First-principles data

At the transition-state theory on rev-vdW-DF2//r2SCAN+rVV10 level, bis(cyclopentadienyl)ruthenium adsorbed on a full inhibitor layer of acetic acid (bound by AcOH → C2H3O2* + ½ H2; 6.7 per nm²) on clean Cu(111) surface (cell footprint 1.48 nm², gas pressure set to 10 Pa) (remark: not checked against measurements; with estimated vibrations) shows a log10 of the equilibrium fractional coverage by the intact molecule, ignoring reactions (250 °C) of -9.7.